Task: estimate the HSE06 on r2SCAN geometries result for an O atom (bonded to 1 In and 2 Ga; 3.51 Å from the defect) at an O vacancy holding two H (charge +2; as one H on metal and a hydroxyl; the missing O was bonded to 2 In and 1 Zn; nearest metals In at 2.0 Å, In at 2.3 Å, Zn at 2.7 Å, Ga at 3.4 Å and Ga at 3.6 Å) in InGaZnO4 in the amorphous phase (remark: such values missed their lab check; a learned potential made the glass; the structure isn't a minimum in HSE06).
Answer: oxygen-17 quadrupolar coupling C_Q -3.39 MHz

Q: What does transition-state theory on r2SCAN+rVV10 give for the reaction Si(OH)(OtBu)3 → C12H27O4Si* + H* (by O-H scission, opening one of the surface's Si-O bonds; Si(OH)(OtBu)3 = tris(tert-butoxy)(hydroxy)silane) on methyl-terminated amorphous SiO2 with residual OH (2.8 Si-CH3 and 1.4 OH per nm²), a model of SiOCH (1.45 nm² supercell, gas pressure 10 Pa) (remark: this method missed its lab check on sticking probabilities; a lower path may exist; one patch of a glass that a learned potential made; the slab may have a lower form; with estimated vibrations)?
A: The log10 of the net turnover frequency in s⁻¹ at 150 °C, neglecting competing reactions is -8.8, the log10 of the net turnover frequency in s⁻¹ at 250 °C, neglecting competing reactions is -8.0, the log10 of the net turnover frequency in s⁻¹ at 350 °C, neglecting competing reactions is -7.4 and the log10 of the net turnover frequency in s⁻¹ at 450 °C, neglecting competing reactions is -6.9.

Task: estimate the r2SCAN + a Boltzmann size-effect model result for MgNiGe [Pnma] ((010) top surface, current along [100], single crystal with fully diffuse surfaces) (remark: not checked against measurements; its bulk resistivity comes from a calculation that missed its lab check).
Answer: line resistivity at 295 K (5 nm CD, aspect ratio 1) 80.1 μΩ cm, line resistivity at 295 K (10 nm CD, aspect ratio 1) 55.4 μΩ cm and line resistivity at 295 K (20 nm CD, aspect ratio 1) 42.8 μΩ cm

Q: What does ωB97M-V//ωB97X-D3(BJ) give for the gas-phase reaction Al(CH3)3 + HOSiH2OSiH2OH → Al(OSiH2OSiH2OH)(CH3)2 + CH4 (path: proton relay through the neighboring OH; second reactant: a molecular model of a pair of neighbouring silanols; surface modeled: silica)?
A: The Eckart tunnelling factor κ at 100 °C for the highest TS is 1, the Eckart tunnelling factor κ at 200 °C for the highest TS is 1, the Eckart tunnelling factor κ at 300 °C for the highest TS is 1 and the Eckart tunnelling factor κ at 400 °C for the highest TS is 1.

Task: estimate the transition-state theory on optB88-vdW//r2SCAN+rVV10 result for the reaction C4H9S* + H2 → BuSH + H* at a full inhibitor layer of butanethiol (bound by BuSH → C4H9S* + ½ H2; 5.7 per nm²) on clean (0001) surface of ruthenium (1.57 nm² supercell, gas pressure 10 Pa) (remark: r2SCAN+rVV10 missed its lab check on layers' densities and losses).
Answer: −kB d ln k_des/d(1/T) of the gaseous product at 250 °C 1.01 eV and log10 of the desorption rate constant of the gaseous product in s⁻¹ at 250 °C 9.3

Q: What does rev-vdW-DF2 give for one In atom adsorbed on Si(111) with each topmost Si atom capped by a single H (remark: the same calculation in r2SCAN+rVV10 missed its lab check on barriers; a lower site between the capping atoms may have been missed)?
A: The hopping barrier along the easiest diffusion direction is 0.077 eV.

Task: estimate the r2SCAN+rVV10 result for an inhibitor layer of 1,2-ethanedithiol (bound by ethanedithiol + OH* → C2H5S2* + H2O) on amorphous Al2O3 with 7.2×10¹⁴ OH/cm² (surface cell area 1.11 nm²) (remark: this method missed its lab check on layers' densities and losses; one patch of a glass that a learned potential made; the slab has a lower form).
Answer: differential reaction energy per molecule between coverages of 0 and 0.9 nm⁻² -0.20 eV and differential reaction energy per molecule between coverages of 0.9 and 1.8 nm⁻² -0.36 eV